Simulation summary

Ca$_2$GaAl$_2$ (C2/m, monoclinic); BEEF-vdW; density of states N(E) averaged over approximately E$_F$ ± 0.2 eV 0.463 states/eV per atom
Nb$_4$VGa$_3$ (I4/mcm, tetragonal), (1 0 1) surface plane, slab thickness = 6.7 Å; BEEF-vdW; vacuum work function 4.03 eV
ZrAg$_4$ (Immm, orthorhombic), (0 0 1) surface plane, slab thickness = 7.3 Å; vdW-DF-cx; density of states N(E) averaged over approximately E$_F$ ± 0.2 eV 0.473 states/eV per atom
TaW$_3$Mo$_4$ (P2/m, monoclinic); LDA; cell volume per atom 15.5 Å³ per atom